DFT results

Ta7V6 (R-3m, rhombohedral) was studied in DFT-PBEsol, where its bulk modulus equals 210 GPa.

Rb2Cr2O7 (C2/c) was studied in DFT (r2SCAN), where its bulk modulus equals 20 GPa.

Mg2CdSe3 (Cmc21, orthorhombic) was studied in DFT (r2SCAN), where its bulk modulus equals 50 GPa.

Within DFT (r2SCAN), MgSO3 (R-3, rhombohedral) is found to have a bulk modulus of 79 GPa.